DFT results

Calculations on the reaction N (adatom) + Si (top layer) → N (top layer) + Si (adatom) (an adatom's exchange into the top layer) on clean Si(001)-(2×1) under −3.0% biaxial strain (cell cross-section 2.22 nm² parallel to the surface) with HSE06-D3(BJ)//r2SCAN+rVV10 (remark: not checked against measurements) yield an energy change of the reaction of 0.12 eV.